At the DFT (r2SCAN) level, a (311)-oriented surface of TiC (Fm-3m) (15.7 Å slab, cut between atomic planes 0.65 Å apart, with C outermost on one side and Ti on the other, reconstructed in a cell of 5.30 × 6.12 Å at 107°, on the side cut with Ti outermost, for the outermost Ti atom) (remark: may depend on the slab's thickness; r2SCAN probably overstates the clean faces' magnetism) shows a net Bader charge of 1.33 e, a shortest titanium-carbon distance of 2.011 angstrom and an on-site magnetic moment m of 0.37 μB.
At the DFT (r2SCAN) level, a (310)-oriented surface of Ir (Fm-3m) (15.8 Å slab, with a stepped cut in a cell of 7.19 × 7.19 Å at 115°, for the Ir atom 1.09 Å below the outermost atom) shows a net Bader charge of -0.01 e and a d_min(Ir-Ir) of 2.632 angstrom.
At the DFT (r2SCAN) level, a (210)-oriented surface of Si (Fd-3m) (18.2 Å slab, with a stepped cut in a cell of 6.66 × 10.18 Å at 103°, for the Si atom 1.04 Å below the outermost atom) shows a net Bader charge of -0.28 e and a d_min(Si-Si) of 2.281 angstrom.
According to DFT (r2SCAN), a (110)-oriented surface of HfN (Fm-3m) (16.0 Å thick slab, stepped cleavage, 4.52 × 6.40 Å surface cell, Hf atom 1.53 Å below the topmost atom) (remark: r2SCAN probably overstates the clean faces' magnetism) has a net Bader charge of 1.75 e, a shortest hafnium-nitrogen distance of 2.189 angstrom and an on-site magnetic moment m of 0.18 μB.